According to r²SCAN, Co on Ga's site in wurtzite GaN (P63mc) (charge +2) has a distance of the cobalt atom from its nominal lattice position of 0.01 Å.